formula & system & functional & remark & ²⁷Al isotropic hyperfine coupling constant [MHz] & ²⁷Al anisotropic hyperfine constant b (A∥ = a + 2b) [MHz] \\
\hline
AlN & Al-site Pt (PtAl), charge 0, spin 3/2, about C3v symmetry, nucleus: Al with 4 N at 1.89 to 1.91 Å, 5.02 Å from the atom with the most spin & HSE06 & the isotropic part lacks core polarization & 2.56 & 0.43 \\
θ-Al$_2$O$_3$ & N–vacancy complex (NO–VO), charge 0, spin 1/2, on the O site with 3 Al at a mean 1.83 Å and the O site with 4 Al at a mean 1.93 Å, about Cs symmetry, nucleus: Al with 3 O at 1.75 to 1.78 Å, with the most spin & DD-PBE0 on HSE06 geometries & this charge is never the stable one; the isotropic part lacks core polarization & 595 & 33.2 \\